{"formula": "Sr_Hf–V_O complex at the 180° (010) domain wall in orthorhombic Pca2_1 HfO₂", "case": "X2^- mode changes sign across the DW, polar layers unshifted (locally Pbca), q = 0, pair at (0, 0, 0) and (0.25, -0.25, 0.25) in the nonpolar reference cell, O_3c site, 1 pair/53 Å² of DW", "xc": "LDA on r2SCAN+rVV10 geometries", "remark": "not checked against measurements", "defect–domain-wall binding energy (positive = attractive) [eV]": 0.108, "magnitude of the energy change of the defect from one domain to the other [eV]": 0.000}
{"formula": "Ir(111)-(2×2) with 0.25 ML of O in fcc sites", "case": "Si atom (bonded to N and 3 C) of intact adsorbed SiMe3(NMe2), θ = 0.98 nm⁻²", "xc": "r2SCAN on r2SCAN+rVV10 geometries", "remark": "at best metastable, as a reacted form is lower", "Si Bader charge (ground state) [e]": 2.85}
{"formula": "GaF3(01-12) at its fivefold site", "case": "reaction Ga(CH3)2* + F* → Ga vacancy + GaF(CH3)2(g) at a top Ga atom (originally bonded to 5 F), 2.01 nm² cell", "xc": "r2SCAN+rVV10", "remark": "not checked against measurements; a state may be metastable", "desorption energy (E_des) of the etch product [eV]": 2.85}
{"formula": "a-Si₃N₄ with 4.3 NH₂/nm² and 4.3 NH/nm²", "case": "reaction [C2H2N3]* + Ru(EtCp)2 → EtCp* + [C2H2N3]Ru(EtCp) (Ru(EtCp)2 = bis(ethylcyclopentadienyl)ruthenium) at a full inhibitor layer of 1,2,4-triazole (bound by triazole + NH2* → C2H2N3* + NH3; 3.4 per nm²), less one molecule per cell,, 1.16 nm² of surface per supercell", "xc": "rev-vdW-DF2//r2SCAN+rVV10", "remark": "not checked against measurements; from a constrained structure, not a true saddle; its edge-sharing tetrahedra may be unusually reactive; one patch of a glass that a learned potential made; the slab has a lower form", "ETS − E(separated reactants) [eV]": 4.42, "energy barrier with respect to the adsorbed state [eV]": 5.38}
{"formula": "α-cristobalite SiO₂(101) surface with a single-silanol density of 4.9 nm⁻²", "case": "reaction O-MoCl4* + GeH4 → O-MoHCl3* + GeH3Cl (ligand swap with a co-reactant; following O-H* + MoCl5 → O-MoCl4* + HCl; the grafted Mo is bonded to one O of the surface), slab model with a 1.63 nm² lateral cell", "xc": "transition-state theory on HSE06-D3(BJ)//r2SCAN+rVV10", "remark": "not checked against measurements", "log10(rate/s⁻¹) per free site from the gas at 1 Torr, 100 °C": -5.9, "log10(rate/s⁻¹) per free site from the gas at 1 Torr, 200 °C": -4.2, "log10(rate/s⁻¹) per free site from the gas at 1 Torr, 300 °C": -3.0, "log10(rate/s⁻¹) per free site from the gas at 1 Torr, 400 °C": -2.2, "lg(k/s⁻¹), adsorbed state → TS, at 100 °C": 2.2, "lg(k/s⁻¹), adsorbed state → TS, at 200 °C": 4.3}
{"formula": "rhombohedral AgMo₆Se₈", "sg": "#148", "case": "relaxed using the r2SCAN functional", "xc": "HSE06", "vF (Fermi-surface average) [×10⁵ m/s]": 2.00}
{"formula": "the aqueous cleavage of the Si-Cl bond of SiCl2(OH)-Cl by water", "case": "3 further explicit waters, in pure water, associative path", "xc": "ωB97M-V/SMD//B3LYP-D4", "remark": "this method missed its lab check", "ΔG(separated reactants → reactant complex) at 25 °C [kJ mol⁻¹]": 9.2, "first transition-state free energy referenced to the reactants at infinite separation (silicon–oxygen bond formation, 25 °C) [kJ mol⁻¹]": 33.8, "relative free energy ΔG of the adduct IM1 at 25 °C (separated reactants taken as zero) [kJ mol⁻¹]": 18.7, "Gibbs free energy of the second intermediate (adduct) relative to the separated reactants at 25 °C [kJ mol⁻¹]": 4.7, "Gibbs energy ΔG of the Si–Cl bond-breaking transition state TS3 at 25 °C referenced to infinitely separated reactants [kJ mol⁻¹]": 5.9, "Gibbs free energy of the product complex relative to the separated reactants at 25 °C [kJ mol⁻¹]": -32.8}
{"formula": "freestanding (001)-oriented brookite (Pbca) TiO₂ film 6 cation layers thick", "case": "9.2 × 5.4 × 5.1 Å cell setting, bare surfaces, lateral lattice parameters relaxed, areas from the unrelaxed slab", "xc": "LDA on r2SCAN+rVV10 geometries", "remark": "not checked against measurements", "specific surface energy (mean of both faces) [J m-2]": 1.34, "magnitude of the vacuum-level offset between the two faces [eV]": 0.00}
{"formula": "gaseous RuCp(allyl)(CO)", "xc": "PBE0-D3(BJ)", "d_min(Ru-C), central atom to ligand [Å]": 1.845, "r_max(Ru–C), central atom to ligand [Å]": 2.246, "partial charge on the central Ru from IAO population analysis [e]": 0.64, "Bader charge of the central Ru atom [e]": 0.70}
{"formula": "hexagonal Ru", "sg": "#194", "case": "Clᵢ defect, another low-energy configuration, Cl with 4 neighboring Ru, 1.50 Å from the closest Ru site of the perfect crystal", "xc": "RPBE on rescaled r2SCAN geometries", "remark": "not checked against measurements; the small cell strains the interstitial, raising its energy", "energy relative to the most stable r2SCAN site (Cl with 6 Ru neighbors) excluding zero-point energy [eV]": 0.07}
{"formula": "(0001) surface of graphite", "case": "one impact of a neutral 5 eV Ar atom, at peak projectile force in an impact at 45° to the surface normal on a slab at 0 K, incoming line at perpendicular distances of 1.42 and 0.43 Å from two uppermost C atoms", "xc": "RPBE on r2SCAN geometries", "remark": "not checked against measurements; one trajectory, not a mean", "potential energy U, with U = 0 for the slab at rest and the projectile infinitely far away [eV]": 2.03}
{"formula": "monoclinic ZrO₂", "case": "Sb_Zr defect", "xc": "HSE06", "remark": "the host's gap may be too narrow; this method missed its lab check", "transition level (+1/-1) above Ev [eV]": 3.18, "transition level (+1/-1) below Ec [eV]": 2.09}
{"formula": "the Σ61 (650)[001] symmetric tilt grain boundary in fcc Al", "xc": "RPBE", "remark": "not checked against measurements", "work of separation [J m-2]": 1.54}
{"formula": "gas-phase dissociation TeMe(NHMe) → Te(NHMe) + CH3", "xc": "ωB97M-V//ωB97X-D3(BJ)", "remark": "not checked against measurements", "bond dissociation energy at 0 K [eV]": 2.13}
{"formula": "amorphous HfO₂ surface with an OH density of 6.7 nm⁻²", "case": "inhibitor layer of ethanethiol (bound by EtSH + OH* → C2H5S* + H2O), 1.19 nm² of surface per supercell", "xc": "r2SCAN+rVV10", "remark": "this method missed its lab check on layers' densities and losses; one patch of a glass that a learned potential made", "full-layer coverage, until sites run out or further molecules gain over 0.5 eV less than the first [molecules per nm²]": 3.3}
{"formula": "amorphous In-Ga-Zn oxide (In:Ga:Zn = 1:3:2)", "case": "O atom (bonded to 1 In and 2 Ga; to 1 In, 2 Ga and 1 Zn without the defect; 3.78 Å from the defect) at an O vacancy holding one H (charge -1; as H on metal; the missing O was bonded to 2 Ga and 1 Zn; nearest metals Zn at 1.2 Å, Ga at 1.8 Å, Ga at 2.2 Å, Zn at 3.1 Å and Zn at 3.6 Å)", "xc": "r2SCAN", "remark": "such values missed their lab check; a learned potential made the glass; metals trap two of the electrons, and in HSE06 such forms are almost never as stable as charge +1; includes a lasting rearrangement of the glass", "C_Q(¹⁷O) [MHz]": 3.94, "asymmetry parameter of the nuclear quadrupole interaction": 0.86}
{"formula": "the reaction SiH2Cl* → SiHCl* + H* on Si-terminated TaSi2(10-12)", "xc": "r2SCAN+rVV10//rev-vdW-DF2", "remark": "the same calculation in rev-vdW-DF2 missed its lab check; further bonds break past the saddle", "activation energy from the adsorbed reactant [eV]": 0.04}
{"formula": "In-Zn-O in the amorphous phase (In:Zn at. ratio 1:3)", "case": "O atom (bonded to 1 In and 3 Zn; 3.37 Å from the defect) at interstitial H (charge -1; as H on metal; nearest metals Zn at 1.7 Å, Zn at 1.7 Å, Zn at 2.9 Å, In at 2.9 Å and Zn at 3.1 Å)", "xc": "r2SCAN", "remark": "not checked against measurements; a learned potential made the glass; usually not the lowest form at this charge; without the cell's charged background, about 0.2 eV higher per unit of positive charge; with the core hole its sign may differ", "O 1s BE shift (initial state only) vs. mean O BE of the defect-free film [eV]": 0.04, "initial-state O 1s core-level binding energy shift relative to the same atom in the defect-free structure [eV]": 0.00}
{"formula": "AlN(10-10), with one OH on each top Al and one H on each top N, after adsorbing 6.5 HCl per nm²", "case": "periodic surface cell, 0.93 nm² in area", "xc": "r2SCAN+rVV10", "remark": "a rebuilt layer, which a real surface needn't reach; the starting surface has a lower form", "broken backbonds per supercell": 6}
{"formula": "low-density amorphous InGaZnO₄ (5.53 g/cm³)", "case": "O atom (bonded to 2 In and 1 Zn; 3.43 Å from the defect) at an O vacancy holding one H (charge +1; as H on metal; the missing O was bonded to 3 In and 1 Ga; nearest metals Ga at 1.9 Å, In at 2.3 Å, In at 2.4 Å, In at 2.5 Å and In at 3.0 Å)", "xc": "r2SCAN", "remark": "not checked against measurements; a learned potential made the glass; without the cell's charged background, about 0.2 eV higher per unit of positive charge; with the core hole its sign may differ", "O 1s BE shift (initial state only) vs. mean O BE of the defect-free film [eV]": -0.49, "initial-state O 1s core-level binding energy shift relative to the same atom in the defect-free structure [eV]": 0.09}
{"formula": "wurtzite GaN with Zn on 8.33% of the cation sites and Hf on 8.33% of the cation sites", "case": "(0001) film at 0% biaxial strain, one quasi-random Ga40Zn4Hf4N48 cell", "xc": "r2SCAN+rVV10", "theoretical density [g/cm^3]": 6.586, "effective IR-active phonon frequency for E ⊥ c [1/cm]": 538, "effective polar phonon frequency (∥ c) [1/cm]": 474}
{"formula": "AlSb", "case": "Ga_Al defect", "xc": "r2SCAN+rVV10", "gallium Bader net charge at a total defect charge of 0 [e]": 0.41}
{"formula": "gas-phase reaction YCp3(OH2) → YCp3 + H2O", "xc": "a collision-limit estimate on r2SCAN-D4//PBE0-D3(BJ)", "remark": "not checked against measurements", "log10 of the upper-bound first-order rate constant (s⁻¹) in the high-pressure limit at 200 °C": 10.2, "log10 of the upper-bound first-order rate constant (s⁻¹) in the high-pressure limit at 300 °C": 11.2, "log10 of the upper-bound first-order rate constant (s⁻¹) in the high-pressure limit at 400 °C": 11.8}
{"formula": "barium-doped tetragonal ZrO₂ (space group P42/nmc) with Ba on 3.12% of its cation sites and compensating vacancies on 1.56% of its O sites", "case": "εxx = εyy = -1% referred to the polar phase's (001) plane, this phase's own lowest-energy orientation, one SQS realization, Zr₃₁BaO₆₃", "xc": "r2SCAN+rVV10", "remark": "this method missed its lab check; linear only in small fields", "average clamped static dielectric constant": 47.5, "static κ normal to the film at fixed strain, in-plane fourfold axis": 61.3, "lowest principal clamped static permittivity ε^S": 20.6, "intermediate principal static κ at fixed strain": 52.7, "largest principal static εr at constant strain": 69.1}